Calculated properties

Q: What does transition-state theory on r2SCAN+rVV10 give for bis(N,N'-diisopropylacetamidinato)cobalt adsorbed on methylated amorphous SiO2 (a model of SiOCH), with 2.8 Si-CH3 and 1.4 OH per nm² (1.45 nm² cell) (remark: not checked against measurements; one patch of a glass that a learned potential made; the slab may have a lower form)?
A: The Arrhenius activation energy of molecular desorption (250 °C) is 1.01 eV, the log10 of the prefactor of molecular desorption in s⁻¹ (250 °C) is 20.2, the log10 of the rate constant of molecular desorption in s⁻¹ (150 °C) is 8.2, the log10 of the rate constant of molecular desorption in s⁻¹ (250 °C) is 10.5, the log10 of the rate constant of molecular desorption in s⁻¹ (350 °C) is 12.1 and the log10 of the rate constant of molecular desorption in s⁻¹ (450 °C) is 13.2.

Task: estimate the r2SCAN+rVV10 result for the reaction O-H* + HfCl4 → O-HfCl3* + HCl at a full inhibitor layer of p-toluidine (bound by toluidine + OH* → C7H8N* + H2O; 4.2 per nm²) on a-HfO2 (6.7 OH/nm²) (supercell area of 1.19 nm²) (remark: an unconfirmed saddle; one patch of a glass that a learned potential made; other bonds change too).
Answer: Bader charge of the reacting H atom at the transition state 0.45 e, Bader charge of the reacting Hf atom at the transition state 2.53 e and Bader charge of the reacting Cl atom at the transition state -0.51 e

Q: What does r2SCAN+rVV10 give for the reaction Zr(NMe2)4 → Zr(NMe2)3* + NMe2* (Zr(NMe2)4 = tetrakis(dimethylamido)zirconium) at a full inhibitor layer of aniline (bound by aniline → C6H6N* + ½ H2; 2.7 per nm²) on bare W(110) slab (supercell area of 1.48 nm²) (remark: an unconfirmed saddle)?
A: The Bader charge of the reacting Zr atom at the transition state is 2.34 e and the Bader charge of the reacting N atom at the transition state is -1.17 e.

Q: What does transition-state theory on rev-vdW-DF2//r2SCAN+rVV10 give for the reaction Ru(tmm)(CO)3 → Ru(tmm)(CO)2* + CO* (Ru(tmm)(CO)3 = tricarbonyl(trimethylenemethane)ruthenium) at a full inhibitor layer of dichlorodimethylsilane (bound by SiMe2Cl2 → SiC2H6Cl* + Cl*; 1.7 per nm²) on bare TiN(100) (1.78 nm² cell, gas at 10 Pa) (remark: not checked against measurements; a higher saddle may lie on the way; its electronic state is in doubt; no saddle was found; the products lie above the transition state; with estimated vibrations)?
A: The log10 of the forward rate per site in s⁻¹, ignoring the reverse reaction (250 °C) is -0.8.

Task: estimate the optB88-vdW//r2SCAN+rVV10 result for the reaction MoO2Cl2 → MoO2Cl* + Cl* at a full inhibitor layer of butanethiol (bound by BuSH → C4H9S* + ½ H2; 5.6 per nm²) on bare Cu(110) (1.08 nm² cell) (remark: not checked against measurements; the inhibitors move aside, over an unknown barrier; the top may be a constrained point on the way into the layer).
Answer: transition-state energy (relative to the separated reactants) 1.67 eV

Task: estimate the rev-vdW-DF2//r2SCAN+rVV10 result for the reaction Ru(EtCp)2 → C14H17Ru* + H* (by C-H scission; Ru(EtCp)2 = bis(ethylcyclopentadienyl)ruthenium) at a full inhibitor layer of chlorotrimethylsilane (bound by SiMe3Cl → SiC3H8Cl* + ½ H2; 2.5 per nm²), less one molecule per cell, on bare Ru(0001) (1.57 nm² cell) (remark: not checked against measurements; the inhibitors move aside, over an unknown barrier).
Answer: transition-state energy (relative to the separated reactants) 0.02 eV, activation barrier (from the adsorbed state) 0.32 eV, shift of the transition-state energy by the inhibitor (inhibited less uninhibited surface, each at its best site) 1.86 eV and reaction energy (from the separated reactants to the adsorbed products) -0.60 eV